{"formula": "GaTeBr", "sg": "Pnnm, orthorhombic", "case": "scheme: MBD-FI, parts: layers", "xc": "HSE06 without dispersion (on r2SCAN+D3's structures)", "exfoliation energy per unit area from dispersion-uncorrected HSE06 [meV/Å²]": -1.4}
{"formula": "BiAsO3", "sg": "P2_1/c, monoclinic", "case": "scheme: MBD-FI, parts: layers", "xc": "HSE06 without dispersion (on r2SCAN+D4's structures)", "exfoliation energy per unit area from dispersion-uncorrected HSE06 [meV/Å²]": 6.8}